[r2SCAN+rVV10] uncovered Co(0001) surface, reaction Ni(CO)4 → Ni(CO)3* + CO* (dissociative adsorption), A = 0.84 nm² per surface cell: net Bader charge of the reacting Ni atom at the saddle point = 0.45 e, net Bader charge of the reacting C atom at the saddle point = 0.76 e